Computed values

compound  symmetry  case  functional  remark  result
MoRu9  P-6m2  -1% biaxial strain in the (0001) plane  GFN1-xTB (tight binding)  -  total energy per atom referenced to zero strain 3.835 meV per atom; mean in-plane stress (negative in compression) -4.525 GPa
hafnium zirconate  No. 115  biaxially strained by +0.75% in the (001) plane  DFT-PBEsol  -  total energy per atom referenced to zero strain 2.059 meV per atom; mean in-plane stress (negative in compression) 4.306 GPa
Ni2GeSi  P21/m  -0.8% biaxial strain in the (100) plane  RPBE  doubtful  total energy per atom referenced to zero strain 0.819 meV per atom
orthorhombic molybdic anhydride  -  +2% uniaxial deformation along [100], cell otherwise fixed  DFT (LDA)  -  total energy per atom referenced to zero strain 0.664 meV per atom; axial stress under uniaxial loading (tensile positive) 0.882 GPa
TiSi3O8  No. 12  under biaxial strain of +2.25% in the (010) plane, other dimensions fixed  rigid-ion Morse (force field)  -  total energy per atom referenced to zero strain 14.52 meV per atom; mean in-plane stress (negative in compression) 10.76 GPa
β-trisilicon tetranitride  -  +1% uniaxial deformation along [0001], cell otherwise fixed  DFT-PBE  -  total energy per atom referenced to zero strain 1.624 meV per atom; axial stress under uniaxial loading (tensile positive) 5.074 GPa
Cs2YAsSe  No. 187  ε_[11-20] = +1.6%, uniaxial  PET-OMat-S (machine-learned potential)  doubtful: it relaxed to a cell whose proportions differ from the given one's by over 8%  total energy per atom referenced to zero strain 0.019 meV per atom; axial stress under uniaxial loading (tensile positive) 0.026 GPa
cubic perovskite barium metatitanate  -  sheared by +1.2% between the [001] and [110] axes  DFT-PBE  -  total energy per atom referenced to zero strain 0.684 meV per atom; shear component of the stress tensor 1.424 GPa
MnIrGa2  No. 123  ε_[100] = -0.5%, uniaxial  PET-OMat-S (machine-learned potential)  -  total energy per atom referenced to zero strain 0.170 meV per atom; axial stress under uniaxial loading (tensile positive) -0.818 GPa
Ca5ZnO6  No. 187  biaxially strained by -1.5% in the (0001) plane  DFT-PBE  -  total energy per atom referenced to zero strain 4.392 meV per atom; mean in-plane stress (negative in compression) -2.811 GPa
TaNb2W4Al  No. 123  biaxially strained by +2.4% in the (110) plane  PET-MAD-S 1.6 (machine-learned potential)  -  total energy per atom referenced to zero strain 16.89 meV per atom; mean in-plane stress (negative in compression) 6.618 GPa
Mn7FeNi8  Fmmm  +1% uniaxial strain along [100], other dimensions held  PET-OMat-S (machine-learned potential)  doubtful  total energy per atom referenced to zero strain 0.639 meV per atom; axial stress under uniaxial loading (tensile positive) 1.663 GPa
W2S3Se  No. 156  biaxially strained by -1% in the (0001) plane  PBE+D3(BJ)  -  total energy per atom referenced to zero strain 3.261 meV per atom; mean in-plane stress (negative in compression) -2.953 GPa
La2NiZnS6  No. 148  biaxially strained by +3% in the (0001) plane  SevenNet-0 (machine-learned potential)  -  total energy per atom referenced to zero strain 11.89 meV per atom; mean in-plane stress (negative in compression) 3.268 GPa
ZrW2TiSi4  No. 6  biaxially strained by -1.5% in the (001) plane  MACE-MPA-0 (machine-learned potential)  doubtful: it relaxed to a cell whose proportions differ from the given one's by over 8%  total energy per atom referenced to zero strain 3.729 meV per atom; mean in-plane stress (negative in compression) -2.617 GPa
ScAlN2  No. 12  biaxially strained by +0.8% in the (010) plane  DFT (LDA)  -  total energy per atom referenced to zero strain 2.131 meV per atom; mean in-plane stress (negative in compression) 4.339 GPa
carborundum  No. 186  under biaxial strain of +1% in the (0001) plane, other dimensions fixed  PET-OMat-S (machine-learned potential)  -  total energy per atom referenced to zero strain 3.713 meV per atom; mean in-plane stress (negative in compression) 5.535 GPa
Ba2TiTaO6  No. 123  biaxially strained by -3% in the (001) plane  SevenNet-l3i5 (machine-learned potential)  -  total energy per atom referenced to zero strain 28.55 meV per atom; mean in-plane stress (negative in compression) -11.85 GPa
Sn3PbSe2Te2  No. 139  biaxially strained by +1.5% in the (001) plane  PBE+SOC  -  total energy per atom referenced to zero strain 4.932 meV per atom; mean in-plane stress (negative in compression) 1.646 GPa
silicon(IV) oxide  No. 181  +1% uniaxial deformation along [11-20], cell otherwise fixed  non-SCC DFTB (tight binding)  -  total energy per atom referenced to zero strain 0.841 meV per atom; axial stress under uniaxial loading (tensile positive) 2.077 GPa
CdZn6Se3Te4  No. 160  under biaxial strain of +3% in the (0001) plane, other dimensions fixed  DFT-r2SCAN  -  total energy per atom referenced to zero strain 16.78 meV per atom; mean in-plane stress (negative in compression) 3.216 GPa
SrGaAl2Si  No. 164  ε_[1-100] = +2%, uniaxial  PET-MAD-S 1.6 (machine-learned potential)  -  total energy per atom referenced to zero strain 1.356 meV per atom; axial stress under uniaxial loading (tensile positive) 1.017 GPa
SnSiGe2  No. 166  under biaxial strain of +2.25% in the (0001) plane, other dimensions fixed  MACE-MPA-0 (machine-learned potential)  -  total energy per atom referenced to zero strain 10.12 meV per atom; mean in-plane stress (negative in compression) 2.711 GPa
YIn2Ga9N12  No. 1  biaxially strained by +3% in the (010) plane  DFT-PBE  -  total energy per atom referenced to zero strain 19.45 meV per atom; mean in-plane stress (negative in compression) 7.784 GPa
BaPbHfZrO6  No. 47  ε_[010] = +1%, uniaxial  MACE-MPA-0+D3(BJ) (machine-learned potential)  -  total energy per atom referenced to zero strain 0.963 meV per atom; axial stress under uniaxial loading (tensile positive) 2.095 GPa
zirconium titanate  No. 65  biaxially strained by +1.6% in the (100) plane  DFT (LDA)  -  total energy per atom referenced to zero strain 9.700 meV per atom; mean in-plane stress (negative in compression) 8.379 GPa
NaLiMn2O4  No. 3  ε_[001] = -1%, uniaxial  SevenNet-0+D3(BJ) (machine-learned potential)  -  total energy per atom referenced to zero strain 0.437 meV per atom; axial stress under uniaxial loading (tensile positive) -1.350 GPa
antimony(III) iodide  -  two-dimensional crystal, in-plane εxx = εyy = -0.8%  PET-OMat-S (machine-learned potential)  -  total energy per atom referenced to zero strain 0.398 meV per atom; average in-plane stress (tensile positive) -0.127 N/m
WTi2VS8  No. 35  under biaxial strain of +3.6% in the (001) plane, other dimensions fixed  PET-MAD-S 1.6 (machine-learned potential)  -  total energy per atom referenced to zero strain 31.92 meV per atom; mean in-plane stress (negative in compression) 6.941 GPa
Li6NBr3  No. 87  ε_[100] = -1.5%, uniaxial  CHGNet 0.3.0 (machine-learned potential)  -  total energy per atom referenced to zero strain 0.109 meV per atom; axial stress under uniaxial loading (tensile positive) -0.185 GPa
aluminium nitride  -  biaxially strained by -0.8% in the (10-10) plane  MEAM (force field)  -  total energy per atom referenced to zero strain 1.256 meV per atom; mean in-plane stress (negative in compression) -2.400 GPa
Zr3Mn8Si  No. 156  +2.4% uniaxial deformation along [0001], cell otherwise fixed  CHGNet 0.3.0 (machine-learned potential)  -  total energy per atom referenced to zero strain 5.852 meV per atom; axial stress under uniaxial loading (tensile positive) 5.464 GPa